Calculated properties

optB88-vdW//r2SCAN+rVV10 predicts that the reaction [C6H6N]* + Hf(NO3)4 → NO3* + [C6H6N]Hf(NO3)3 at a full inhibitor layer of aniline (bound by aniline + OH* → C6H6N* + H2O; 4.2 per nm²), less one molecule per cell, on amorphous HfO2 surface bearing 6.7 OH groups per nm² (1.19 nm² surface unit cell) (remark: not checked against measurements; in the adsorbed product the ligand only bridges to the surface; one patch of a glass that a learned potential made) has a final-state energy with products adsorbed, relative to reactants at infinite separation of -0.80 eV.
rev-vdW-DF2//r2SCAN+rVV10 gives the reaction RuO4 → RuO3* + O* at a full inhibitor layer of benzenethiol (bound by PhSH → C6H5S* + ½ H2; 1.9 per nm²) on clean ruthenium (0001) surface (1.57 nm² surface unit cell) (remark: not checked against measurements; its electronic state is in doubt; the inhibitors move aside, over an unknown barrier) a final-state energy with products adsorbed, relative to reactants at infinite separation of -4.01 eV.
optB88-vdW//r2SCAN+rVV10 gives the reaction Ru(tmm)(CO)3 → Ru(tmm)(CO)2* + CO* (Ru(tmm)(CO)3 = tricarbonyl(trimethylenemethane)ruthenium) at a full inhibitor layer of diethyl sulfide (bound by Et2S → C2H5S* + C2H5*; 2.2 per nm²), less one molecule per cell, on clean (100)-oriented TiN surface (1.78 nm² surface unit cell) (remark: not checked against measurements) a final-state energy with products adsorbed, relative to reactants at infinite separation of -0.92 eV.
r2SCAN+rVV10 predicts that the reaction C7H5O2* + H* → PhCOOH at a full inhibitor layer of benzoic acid (bound by PhCOOH + OH* → C7H5O2* + H2O; 3.4 per nm²) on amorphous SiO2 surface bearing 4.1 OH groups per nm² (1.45 nm² surface unit cell) (remark: this method missed its lab check on layers' densities and losses; one patch of a glass that a learned potential made; the slab has a lower form) has a reaction energy to the adsorbed products of 0.89 eV, a reaction energy ΔE, products fully separated of 1.82 eV and an energy cost of desorbing the volatile by-product of 0.93 eV.